Simulation summary

A Cl_i-Bi_Si pair in elemental silicon was studied in DFT-HSE06, where its pair binding energy (positive = bound) for Bi_Si (q = 0) + Cl_i (q = 0) → (Bi_Si-Cl_i) (q = 0) equals 0.55 eV. N on O's site in La3YO6 (Ia-3) was studied in DFT-HSE06 (remark: further charges may be stable), where its triple donor level (2+/3+) above Ev equals 1.12 eV, its triple donor level (2+/3+) below Ec equals 3.41 eV, its transition level (0/2+) above Ev equals 1.67 eV, its transition level (0/2+) below Ec equals 2.87 eV, its acceptor level (−/0) above Ev equals 2.21 eV and its acceptor level (−/0) below Ec equals 2.32 eV. Within DFT-HSE06, Ag diffusing interstitially in ordered zinc-blende SiGe (singly positive) is found to have a migration energy (Em) for three-dimensional transport of 0.46 eV. Within DFT-r2SCAN, the alpha-PbO2-type zinc(II) fluoride(011) surface (outermost layer F, subsurface Zn) is found to have an azimuthally averaged tensile surface stress of 0.5 N/m.